Computed values

- vacancy-compensated, anion-doped Pca2₁ Hf0.5Zr0.5O2 with C on 3.12% of anion sites and 3.12% of O sites empty, no applied stress, one SQS realization with cell contents Hf16Zr16C2O60: PBEsol (remark: not checked against measurements) Hill-averaged bulk modulus 215 GPa, Hill-averaged shear modulus 96 GPa